DFT results

At the rev-vdW-DF2 level, HfTa$_{2}$Ge$_{4}$Si$_{2}$ (P2) shows a density of states within about 0.4 eV of the Fermi energy of 0.275 states/eV per atom and an excess enthalpy over a mechanical mixture of C222 Ta$_{3}$Ge$_{4}$Si$_{2}$ and C222 Hf$_{3}$Ge$_{4}$Si$_{2}$ of -9.884 meV per atom.